(10-14) surface of NiCl2, reaction Ni(PF3)* + PF3(g) → Ni(PF3)2* at a top Ni atom (originally bonded to 5 Cl), 1.44 nm² cell by HSE06-D3(BJ)//r2SCAN+rVV10 (remark: not checked against measurements; another spin state is close in energy) → reaction energy of the ligand's uptake 0.54 eV
β-Ga2O3(010) slab with a fluorinated surface holding 11.6 F per nm², reaction GaI* + F* + SiI4(g) → GaI2* + SiFI3(g) at a top Ga atom (originally bonded to 3 F and 2 O), 1.37 nm² cell by RPBE//r2SCAN+rVV10 (remark: not checked against measurements; a state may be metastable; the surface is metastable, as it has a lower form) → reaction energy of the ligand's uptake 0.16 eV
Cl-covered monoclinic HfO2(-111), 9.2 Cl atoms/nm², reaction HfI3* + Cl* + HI(g) → HfI4* + HCl(g) at a top Hf atom (originally bonded to 4 O and 3 Cl), 1.31 nm² cell by rev-vdW-DF2//r2SCAN+rVV10 (remark: not checked against measurements; includes the strain of a crowded layer; may include a rearrangement of the surface) → reaction energy of the ligand's uptake 0.13 eV
(100) surface of HfF4, reaction Hf(OCH3)3* + F* + CH3OH(g) → Hf(OCH3)4* + HF(g) at a top Hf atom (originally bonded to 6 F), 1.52 nm² cell by r2SCAN+rVV10 (remark: not checked against measurements; a state may be metastable) → reaction energy of the ligand's uptake 0.59 eV
ZnF2(110), reaction Zn(NMe2)* + F* + HNMe2(g) → Zn(NMe2)2* + HF(g) at a top Zn atom (originally bonded to 5 F), 1.65 nm² cell by rev-vdW-DF2//r2SCAN+rVV10 (remark: not checked against measurements; a state may be metastable) → reaction energy of the ligand's uptake 0.65 eV
fluorinated monoclinic ZrO2(-111), with 18.0 F per nm², reaction ZrCl3* + F* + SiCl4(g) → ZrCl4* + SiFCl3(g) at a top Zr atom (originally bonded to already come out onto the surface, 6.4 Å from its site, and has 6 F), in a rebuilt form of the surface, 1.33 nm² cell by ωB97M-V//r2SCAN+rVV10 (remark: not checked against measurements; a state may be metastable; the surface has many rebuilt forms, and lower ones may exist; the surface is metastable, as it has a lower form) → reaction energy of the ligand's uptake -0.04 eV
β-ZrF4(100) with one ZrF4 adunit, reaction Zr* + F* + Hacac(g) → Zr(acac)* + HF(g) at the added Zr atom (originally bonded to 6 F), 1.54 nm² cell by HSE06-D3(BJ)//r2SCAN+rVV10 (remark: not checked against measurements) → reaction energy of the ligand's uptake -0.90 eV
five-coordinate site of GaF3(01-12), reaction GaCl* + F* + SiCl4(g) → GaCl2* + SiFCl3(g) at a top Ga atom (originally bonded to 5 F), 2.01 nm² cell by rev-vdW-DF2//r2SCAN+rVV10 (remark: not checked against measurements; a state may be metastable) → reaction energy of the ligand's uptake -0.27 eV
bare bixbyite-type Y2O3(111), reaction Y(tfac)* + Htfac(g) → Y(tfac)2* + H* (on O) (tfac = trifluoroacetylacetonate) at a top Y atom (originally bonded to 5 O), 1.94 nm² cell by rev-vdW-DF2//r2SCAN+rVV10 (remark: not checked against measurements; a state may be metastable) → reaction energy of the ligand's uptake -1.83 eV
α-AlF3(01-12) (CN = 5 site), reaction Al(NMe2)* + F* + HNMe2(g) → Al(NMe2)2* + HF(g) at a top Al atom (originally bonded to 5 F), 1.92 nm² cell by rev-vdW-DF2//r2SCAN+rVV10 (remark: not checked against measurements; a state may be metastable) → reaction energy of the ligand's uptake 1.53 eV
five-coordinate site of ScF3(100), reaction ScBr* + F* + HBr(g) → ScBr2* + HF(g) at a top Sc atom (originally bonded to 5 F), 1.62 nm² cell by rev-vdW-DF2//r2SCAN+rVV10 (remark: not checked against measurements; a state may be metastable) → reaction energy of the ligand's uptake 0.22 eV
amorphous Al2O3 surface with an F coverage of 7.2 nm⁻², reaction Al(OCH3)2* + F* + Si(CH3)3(OCH3)(g) → Al(OCH3)3* + SiF(CH3)3(g) at a top Al atom (originally bonded to 2 O and 2 F), 1.11 nm² cell by r2SCAN+rVV10 (remark: not checked against measurements; a state may be metastable; one patch of a glass that a learned potential made; the surface is metastable, as it has a lower form) → reaction energy of the ligand's uptake 0.35 eV
(0001) surface of LaF3, reaction La(OCH3)2* + F* + Si(CH3)3(OCH3)(g) → La(OCH3)3* + SiF(CH3)3(g) at a top La atom (originally bonded to 9 F), 1.33 nm² cell by r2SCAN+rVV10 (remark: not checked against measurements) → reaction energy of the ligand's uptake 0.07 eV
(100) surface of LiF, reaction Li* + CH3CN(g) → Li(CH3CN)* at a top Li atom (originally bonded to 5 F), 1.18 nm² cell by RPBE//r2SCAN+rVV10 (remark: not checked against measurements) → reaction energy of the ligand's uptake 0.12 eV
amorphous AlOF, reaction Al(acac)* + F* + Sn(acac)2(g) → Al(acac)2* + SnF(acac)(g) at a top Al atom (originally bonded to 4 F and 2 O), in a rebuilt form of the surface, 1.39 nm² cell by ωB97M-V//r2SCAN+rVV10 (remark: not checked against measurements; a state may be metastable; one site of one small amorphous model) → reaction energy of the ligand's uptake 0.12 eV
(01-12) surface of InF3, reaction In(HCOO)* + F* + HCOOH(g) → In(HCOO)2* + HF(g) at a top In atom (originally bonded to 6 F), 1.17 nm² cell by ωB97M-V//r2SCAN+rVV10 (remark: not checked against measurements; a state may be metastable) → reaction energy of the ligand's uptake -0.16 eV